Computed values

| Formula | Symmetry | Functional | Result |
|---|---|---|---|
| orthorhombic Rb2ZnSn | Cmcm | r2SCAN | electron effective mass along the a axis 0.60 mₑ; me* along c 0.91 mₑ; electron m* (∥ b) 1.2 mₑ |
| Ir7Zn | Fm-3m | r2SCAN | N(EF) with SOC 0.79 per eV per atom; cohesive energy Ec including the spin-orbit interaction 5.83 eV per atom |
| CuAu3F9 | C2221 | r2SCAN | EFG Vzz (Cu) 25.0 ×10²¹ V/m²; (Vxx − Vyy)/Vzz at the Cu site 0.13; Cu quadrupolar coupling constant CQ (absolute value) 133 MHz; Cu NQR frequency ν_NQR (highest line) 66.6 MHz |
| rhombohedral antimony arsenide | R-3m | r²SCAN+rVV10 | 4p-projected electron count per As site in the occupied bands 3.4; mean energy of the filled arsenic 4p states measured from the Fermi level -3.78 eV |
| Sr2RhTiO6 | Fm-3m | r2SCAN | free-carrier plasma energy without interband screening 2.22 eV; ħω of the lowest plasmon 0.94 eV; optical transparency window width ΔE above the plasmon 1.33 eV; percentage of solar radiation absorbed by an opaque slab 77 %; light transmittance τv of a 10 nm layer 82 %; average imaginary part of the interband relative permittivity (800–2500 nm) 0.17 |
| monoclinic C5H8N4O | P2_1/c | r²SCAN+rVV10 | CBM effective mass 13.00 mₑ |
| tetragonal Rh14CuAl | P4/mmm | r2SCAN | magnetic moment per atom 0.0 Bohr magnetons per atom |
| monoclinic GaCrF5 | C2/c | r²SCAN+U | mean Bader charge on gallium atoms 2.24 e; mean Bader charge on chromium atoms 1.65 e; mean Bader charge on fluorine atoms -0.78 e |
| Ti6Ni5Rh | C2/m | r2SCAN | formation energy -0.4 eV per atom |
| trigonal CoVAsO6 | P-31c | r²SCAN+U | energy above the hull (EAH) 72 meV per atom; D_calc 5.17 g cm⁻³ |
| orthorhombic La2PdGa3 | Fmmm | r2SCAN | reflectance at a wavelength of 450 nm 42 %; reflectance at a wavelength of 550 nm 43 %; reflectance at a wavelength of 633 nm 46 %; reflectance at a wavelength of 650 nm 46 % |
| Pr5NiPb3 | P63/mcm | r2SCAN | bulk modulus B 51.8 GPa |